DFT results

Compound, System, Functional, Remark, C_Q(⁷¹Ga) [MHz]
a-InGaZnO4 obtained at a quenching rate of 270 K ps⁻¹, "Ga atom (bonded to 4 O; 2.58 Å from the defect) at interstitial H (charge -1; as a hydroxyl; nearest metals Zn at 2.5 Å, Ga at 2.6 Å, Zn at 2.6 Å, Ga at 2.8 Å and In at 2.8 Å)", HSE06 on r2SCAN geometries, "such values missed their lab check; a learned potential made the glass; it may ionize in a larger cell; metals trap two of the electrons, and in HSE06 such forms are almost never as stable as charge +1", -19.7